First-principles data

- cubic LuRh2 (110) deposited on cubic MgO (100): r2SCAN+rVV10 closest atomic contact across the interface 2.22 Å, interface dipole Δ 1.95 eV
- cubic K (100) deposited on orthorhombic ZrSi2 (010): r2SCAN+rVV10 closest atomic contact across the interface 3.30 Å
- monoclinic MoTe2 (001) deposited on rhombohedral ZnSnF6 (01-12): r2SCAN+rVV10 closest atomic contact across the interface 2.90 Å, interface dipole Δ -1.17 eV
- hexagonal Ti (0001) deposited on monoclinic BaTi2O5 (001): r2SCAN+rVV10 closest atomic contact across the interface 1.92 Å, interface dipole Δ 2.72 eV
- I41/amd MoB(001) on Fm-3m HgF2(100): r2SCAN+rVV10 closest atomic contact across the interface 1.41 Å, interface dipole Δ -2.19 eV
- trigonal PdTe2 (0001) deposited on cubic ZnTe (110): r2SCAN+rVV10 closest atomic contact across the interface 2.71 Å, interface dipole Δ 0.106 eV
- orthorhombic CaCl2 (010) deposited on monoclinic B4C (010), lattice match 2: r2SCAN+rVV10 closest atomic contact across the interface 1.82 Å, interface dipole Δ 0.652 eV
- cubic ScSb (100) deposited on cubic BaS (100): r2SCAN+rVV10 closest atomic contact across the interface 2.54 Å, interface dipole Δ 1.15 eV
- Fm-3m Mg2Si(110) on Fd-3m C(110), fit 3: r2SCAN+rVV10 closest atomic contact across the interface 1.99 Å
- hexagonal Ti2AlN (0001) deposited on monoclinic AlGa3N4 (010) [wurtzite (11-20)]: r2SCAN+rVV10 closest atomic contact across the interface 2.01 Å, interface dipole Δ 0.921 eV
- tetragonal FePd (001) deposited on cubic BeS (110): r2SCAN+rVV10 closest atomic contact across the interface 2.26 Å, interface dipole Δ -0.118 eV
- hexagonal Zr2InN (0001) deposited on cubic ZnGa2O4 (111): r2SCAN+rVV10 closest atomic contact across the interface 2.15 Å, interface dipole Δ 3.11 eV
- Fm-3m Al(110) on P3121 BiPO4(10-10): r2SCAN+rVV10 closest atomic contact across the interface 1.78 Å
- orthorhombic YGe (010) deposited on SiO2 (100) [P4_12_12]: r2SCAN+rVV10 closest atomic contact across the interface 2.09 Å
- tetragonal ZnIn2Se4 (100) deposited on cubic InP (100): r2SCAN+rVV10 closest atomic contact across the interface 2.29 Å, interface dipole Δ 0.987 eV
- P-31m Ta2N(10-10) on P3121 GaPO4(10-10): r2SCAN+rVV10 closest atomic contact across the interface 2.15 Å
- tetragonal RuO2 (100) deposited on rhombohedral BiAlO3 (11-20): r2SCAN+rVV10 closest atomic contact across the interface 1.90 Å, interface dipole Δ 0.156 eV
- cubic Cu (111) deposited on rhombohedral ScAlCO (10-11): r2SCAN+rVV10 closest atomic contact across the interface 1.99 Å, interface dipole Δ 2.05 eV
- cubic NbC (100) deposited on cubic GaN (100): r2SCAN+rVV10 closest atomic contact across the interface 1.82 Å, interface dipole Δ -4.26 eV
- tetragonal Pd4Se (100) deposited on cubic ScF3 (110): r2SCAN+rVV10 closest atomic contact across the interface 2.33 Å, interface dipole Δ -1.72 eV
- cubic TmMg (100) deposited on cubic ZnAl2O4 (100): r2SCAN+rVV10 closest atomic contact across the interface 2.09 Å, interface dipole Δ -1.56 eV
- cubic ZrRu (110) deposited on cubic BaS (100), lattice match 2: r2SCAN+rVV10 closest atomic contact across the interface 2.47 Å, interface dipole Δ 2.35 eV
- hexagonal NbSi2 (10-10) deposited on cubic BeS (110): r2SCAN+rVV10 closest atomic contact across the interface 2.39 Å, interface dipole Δ -1.06 eV
- cubic PrCd (100) deposited on cubic BaZrO3 (100): r2SCAN+rVV10 closest atomic contact across the interface 2.62 Å, interface dipole Δ 1.06 eV